Within DFT (r2SCAN), CsTlRu2O8 (cesium thallium ruthenium oxide) (C2/m) is found to have a formation energy per atom of -1.03 eV atom⁻¹. the Zr-Fe-Al compound Zr4FeAl (P4/mcc) was studied in DFT (r2SCAN), where its formation energy per atom equals -0.17 eV atom⁻¹. the Zr-Bi compound Zr3Bi (I-4) was studied in DFT (r2SCAN), where its formation energy per atom equals -0.32 eV atom⁻¹. MgFe2B4 (magnesium iron boride) (Immm) was studied in DFT (r2SCAN), where its formation energy per atom equals -0.16 eV atom⁻¹. Ca3Au2 (P4/mbm) was studied in DFT (r2SCAN), where its formation energy per atom equals -0.73 eV atom⁻¹. Y3CoGa3Ge2 (yttrium cobalt gallium germanide) (P-62m) was studied in DFT (r2SCAN), where its formation energy per atom equals -0.74 eV atom⁻¹. Within DFT (r2SCAN), Pb4Eu3BiO14 (R-3m) is found to have a formation energy per atom of -1.81 eV atom⁻¹. TiTa4S10 (titanium tantalum sulfide) (R3m) was studied in r2SCAN+rVV10, where its formation energy per atom equals -1.24 eV atom⁻¹. Within DFT (r2SCAN), Sc2InC (scandium indium carbide) (R-3m) is found to have a formation energy per atom of -0.68 eV atom⁻¹. Within DFT (r2SCAN), Zr4NbNi4P4 (zirconium niobium nickel phosphide) (I4/m) is found to have a formation energy per atom of -1.13 eV atom⁻¹. Within DFT (r2SCAN), Ba2CuO2Se (P4/mmm) is found to have a formation energy per atom of -2.03 eV atom⁻¹. Within DFT (r2SCAN), KRaBiO4 (potassium radium bismuth oxide) (I4mm) is found to have a formation energy per atom of -1.79 eV atom⁻¹.